Computed values

## wurtzite ZnO (#186), cobalt atom occupying a zinc lattice site, μ_tot(q = +1) = 4 μB, μ_tot(q = 0) = 3 μB
DD-r2SCAN results
remark: such values missed their lab check
emission width at 0 K (electron capture at charge +1): 0.57 eV

## a-Zn2SiO4, reaction Zn-O + HF → Zn-F + H-O of one molecule with one Zn-O bond, for one 2.05 Å Zn–O linkage taken as typical, its attacked Zn having 4 bonds to O and its outgoing O having 1 to Si and 2 to Zn, at 104° and 116° to the linkage
transition-state theory on r2SCAN+rVV10 results
remark: not checked against measurements; a learned potential made the glass; other bonds change too; may be several orders of magnitude too high; the search is unsure in glasses with a metal; rough, as the saddle's unstable mode wasn't resolved; no tunnelling or back reaction
log10 of the rate constant in s⁻¹ (once the molecule is beside the bond, 25 °C): -6.2
log10 of the rate per bond in s⁻¹ (in equilibrium with the gas at 1 bar, 25 °C): -8.5

## hydroxylated α-Al2O3(0001) (15.3 bridging OH nm⁻²), reaction O-AlMe(OiPr)* + O → O-Al(OiPr)(CH2)* + OH (hydrogen abstraction by a radical; following O-H* + AlMe2(OiPr) → O-AlMe(OiPr)* + CH4; the grafted Al is bonded to one O and one OH of the surface), periodic cell with a 1.37 nm² cross section
RPBE//r2SCAN+rVV10 results
remark: not checked against measurements
reaction energy (from the separated reactants to the separated products): -0.19 eV

## CH3O(ads) on Rh(111) (1.9 CH3C5H4/nm² preadsorbed), simulation cell of 1.57 nm² in the surface plane
r2SCAN+rVV10//rev-vdW-DF2 results
remark: the same calculation in rev-vdW-DF2 missed its lab check on clean surfaces; the slab's lower magnetic state isn't used
formation energy (against CH4(g), H2O(g) and H2(g)): 0.98 eV

## gaseous GeMe2(NH2), name: amidodimethylgermanium
G0W0@ωB97X-D3(BJ)//ωB97X-D3(BJ) results
remark: not checked against measurements
binding energy of occupied level 13 (counted from the highest, with levels of like energy grouped): 22.1 eV
binding energy of occupied level 14 (counted from the highest, with levels of like energy grouped): 22.6 eV
binding energy of occupied level 15 (counted from the highest, with levels of like energy grouped): 26.2 eV

## aqueous species Mn(NH3)5(H2O)³⁺, high-spin octahedral, S = 2
ωB97M-V/SMD//B3LYP-D4 with no outer waters results
lowest Wiberg bond order from Mn to ammonia: 0.22
highest Wiberg bond order from Mn to ammonia: 0.38
Wiberg bond order from Mn to water: 0.14

## gas-phase ion-pair formation e⁻ + MgPh2 → MgPh⁺ + Ph⁻ + e⁻
r2SCAN-D4//ωB97X-D3(BJ) results
remark: not checked against measurements
thermochemical threshold energy at 0 K: 8.57 eV

## diffusion of the pair of substitutional Sn and a vacancy on Si sites along the (112)[1-10] symmetric tilt grain boundary in C11b MoSi2
DFT-PBEsol results
remark: not checked against measurements
segregation energy from the same defect in bulk MoSi2 (negative if bound): -3.27 eV

## gaseous 1,4-C6H4F2, name: 1,4-difluorobenzene
binary-encounter-Bethe (BEB) theory on G0W0 levels//ωB97X-D3(BJ) results
remark: not checked against measurements
electron energy at the peak of the ionization cross section: 86 eV

## amorphous Ga-Zn oxide (Ga:Zn = 1:5), Zn atom (bonded to 4 O; to 5 O without the defect; 2.44 Å from the defect) at an O vacancy (charge +2; the missing O was bonded to 4 Zn; nearest metals Zn at 1.9 Å, Zn at 2.0 Å, Zn at 2.3 Å, Zn at 2.4 Å and Ga at 2.9 Å)
HSE06 on r2SCAN geometries results
remark: such values missed their lab check; a learned potential made the glass
quadrupole coupling C_Q of ⁶⁷Zn: 18.0 MHz

## initially clean cubic TaN(100) with 2.6 nm⁻² of N replaced, each by 3 Cl, removal of one surface atom as TaCl5(g), lateral cell area of 0.77 nm²
RPBE//r2SCAN+rVV10 results
remark: not checked against measurements; an upper bound; r2SCAN+rVV10's magnetism here may be an artefact; the starting surface has a lower form
removal energy (at the easiest site found, with any ligands taken from the surface): 3.39 eV

## the reaction CCOH* → CCO* + H* on Ir(100)
harmonic transition-state theory on RPBE//rev-vdW-DF2 results
log10 of the forward rate constant in s⁻¹ (200 °C): 2.7
log10 of the forward rate constant in s⁻¹ (300 °C): 4.6
log10 of the forward rate constant in s⁻¹ (400 °C): 5.9
log10 of the backward rate constant in s⁻¹ (300 °C, per site at unit coverages): -1.9

## amorphous In-Ga-Zn oxide (In:Ga:Zn = 3:1:1), Ga atom (bonded to 5 O at 1.91 to 1.97 Å), defect-free, quenched sample 8
DFT-r2SCAN results
remark: such values missed their lab check; a learned potential made the glass
quadrupole coupling C_Q of ⁷¹Ga: 19.5 MHz
field-gradient asymmetry η: 0.03

## bare Ta(110), O atom (bonded to H and C, and to 2 Ta of the surface) of intact adsorbed EtOH, coverage 0.81 per nm²
RPBE ΔSCF on r2SCAN+rVV10 geometries results
remark: not checked against measurements; at best metastable, as a reacted form is lower
core-level O 1s binding-energy shift (relative to O bonded to H and C in gaseous EtOH, after adding the adsorbate-free surface's work function): -0.35 eV

## extra Y atom in hydrogenated amorphous silicon carbide (SiC:H) with 42% H, in the 0 charge state, mean over the most stable site of each cell
HSE06 on r2SCAN geometries results
remark: not checked against measurements; the glass is a bond-switching model; charge or spin leaves the guest in some cells
solution energy (against a free Y atom): -3.05 eV

## HfZrO4 (Pc), La on Zr's site next to a vacancy of O, on the O site with 1 Hf + 2 Zr neighbours at a mean 2.11 Å, net spin 1 μB at charge -2 and 0 μB at charge -3
DD-r2SCAN results
remark: one charge is never the lowest (negative U); such values missed their lab check
vertical photoionization energy (electron release from charge -3): 1.51 eV

## monolayer of AlInS3 adopting the α-In2Se3 structure, layer sequence S–In–S–Al–S from top to bottom, fixed-lattice homogeneous reversal starting from fourfold metal below and sixfold above, s the path length over all atoms, polar form whose fourfold metal lies below
r2SCAN+rVV10 results
remark: not checked against measurements
electrostatic potential step at s = 2.57 Å (vacuum above minus below): 0.25 V
electrostatic potential step at s = 2.95 Å (vacuum above minus below): 0.97 V
electrostatic potential step at s = 3.33 Å (vacuum above minus below): 1.38 V
electrostatic potential step at s = 3.59 Å (vacuum above minus below): 1.57 V
electrostatic potential step at s = 3.91 Å (vacuum above minus below): 1.69 V
electrostatic potential step at s = 4.18 Å (vacuum above minus below): 1.77 V

## amorphous indium-zinc oxide (1:1 In:Zn), In atom (bonded to 5 O; to 6 O without the defect; 2.03 Å from the defect) at an O vacancy (charge 0; the missing O was bonded to 3 In and 1 Zn; nearest metals Zn at 1.6 Å, In at 2.0 Å, In at 2.0 Å, In at 2.9 Å and In at 3.1 Å)
DFT-r2SCAN results
remark: not checked against measurements; a learned potential made the glass; with the core hole its sign may differ
initial-state In 1s binding-energy shift (relative to its element's mean in the defect-free film): 0.47 eV
initial-state In 1s binding-energy shift (relative to the same atom without the defect): 0.49 eV

## aminated monoclinic HfO2(001), with 3.8 bridging NH2 and 3.8 bridging OH per nm², then modified (added HCl: 5.7 per nm²), recoil ejection of Cl from the surface, kick along the outward normal to the Cl atom, which has no covalent bonds to the surface and lies 0.08 Å below the highest atom, 1.06 nm² cell at 0 K, one trajectory after a recoil of 1.248 eV
r2SCAN molecular dynamics results
remark: may be off, as the trajectory didn't conserve energy well
angle of its flight from the normal (as the ClH(NH3) comes clear): 26 degrees
kinetic energy of its lateral motion (as the ClH(NH3) comes clear): 0.07 eV
kinetic energy of its rotation and vibration (as the ClH(NH3) comes clear): 0.12 eV
kinetic energy of the slab (as the ClH(NH3) comes clear): 0.05 eV
largest displacement in the slab (as the ClH(NH3) comes clear): 0.50 Å

## m-ZrO2, defect pair of a calcium atom occupying a zirconium lattice site and a carbon atom occupying an oxygen lattice site, global-minimum configuration found for each charge state
DFT-r2SCAN results
remark: not checked against measurements
lowest principal value of the elastic dipole (positive if it expands the crystal) (charge +4, Fermi level at the valence band top): 15.4 eV
middle principal value of the elastic dipole (positive if it expands the crystal) (charge +4, Fermi level at the valence band top): 18.7 eV
highest principal value of the elastic dipole (positive if it expands the crystal) (charge +4, Fermi level at the valence band top): 24.2 eV

## amorphous In-Ga-Zn-O (In:Ga:Zn = 1:4:1), O atom (neighbours Ga at 1.94 Å (which has 5 O), In at 2.13 Å (5 O), Ga at 2.15 Å (5 O), In at 2.18 Å (6 O); 2.41 Å from the defect) at an O vacancy holding one H (charge +1; as H on metal; the missing O was bonded to 1 In, 2 Ga and 1 Zn; nearest metals Ga at 1.8 Å, Zn at 2.1 Å, Ga at 2.3 Å, In at 2.4 Å and Ga at 3.5 Å)
r2SCAN ΔSCF results
remark: not checked against measurements; a learned potential made the glass; without the cell's charged background, about 0.2 eV higher per unit of positive charge
core-level O 1s binding-energy shift (relative to its element's mean in the defect-free film): 0.30 eV

## zincblende GaAs (#216), tin atom occupying an arsenic lattice site
DD-RSH-CAM results
remark: a charge may not be stable; this method missed its lab check on levels
zero phonon line (electron capture at charge 0): 1.18 eV
relaxation energy (electron capture at charge 0): 0.25 eV
mean phonon energy (electron capture at charge 0): 27 meV
lower bound on the Huang Rhys factor (electron capture at charge 0): 9.2
classical barrier to nonradiative capture (electron capture at charge 0): 0.86 eV
emission peak if radiative (electron capture at charge 0): 0.93 eV

## (001) silicon with ZrO2 over an interlayer of SiO2, O atom (bonded to 1 H at 0.99 Å and 2 Si at 1.79 to 1.80 Å; bonded to the added H; at the Si/SiO2 interface at the channel's upper face) at interstitial H (charge +1; 1.0 Å into the amorphous SiO2 from the Si/SiO2 interface at the channel's upper face) in a stack
HSE06 ΔSCF results
remark: atoms' shifts narrowly missed their lab check; one small model of the interface
core-level O 1s binding-energy shift (relative to the same atom without the defect): 2.85 eV

## Mo(PhEt)2 adsorbed on Mo(321) precovered with 7.8 H per nm², 1.67 nm² cell, PhEt: ethylbenzene
rev-vdW-DF2 results
remark: this method missed its lab check on clean surfaces; an adsorbate's ring lies on the surface, and has nearly left its metal
adsorption energy (negative if bound): -4.99 eV
change in adsorption energy from the clean surface (positive if weaker): 0.76 eV